Simulation summary

[r2SCAN+rVV10] graphene-supported Re_5 cluster, lowest-energy 2D structure, lying flat: closest Re···Re contact within the cluster = 2.25 Å, shortest distance to a surface C atom = 2.16 Å, net Bader charge of the cluster = 1.40 e, net Hirshfeld spin moment of the cluster = 1.0 Bohr magnetons, E_adh, frozen free-cluster reference (positive = bound) = 2.69 eV
[r2SCAN+rVV10] a 4-atom Re cluster on W(110), lowest heaped or upright form: closest Re···Re contact within the cluster = 2.40 Å, shortest distance to a surface W atom = 2.46 Å, net Bader charge of the cluster = -0.97 e, net Hirshfeld spin moment of the cluster = 0.0 Bohr magnetons, E_adh, frozen free-cluster reference (positive = bound) = 16.36 eV